DFT results

oxygen vacancy with an added sulfur atom near the interface of amorphous Al2O3 deposited on β-Ga2O3(-201), in the amorphous Al2O3, 1.1 Å away from interface 1 by HSE06 hybrid DFT (remark: one site in one model; not checked against measurements) => energy released on binding a free S atom, with the defect in charge state +1 both before and after 3.44 eV, energy released on binding a free S atom, with the defect in charge state 0 both before and after 5.14 eV, binding energy (positive if bound) relative to a free S atom (Fermi level at the CBM of β-Ga2O3) 5.14 eV
a Si dangling bond (backed by two Si and one O) with added S near the interface of HfO2 on Si(001), 0.5 Å into the Si from interface 1, the upper (001) face of Si against HfO2 by HSE06 hybrid DFT (remark: one site in one model; the site was built around H, so may be tight; a lower structure may be missing; the passivant also bonds to other atoms; the defect moves or rebonds away from this site; not checked against measurements) => energy released on binding a free S atom, with the defect in charge state +1 both before and after 3.94 eV, E_bind (isolated S atom reference, EF = E_VBM(Si), > 0 if bound) 3.94 eV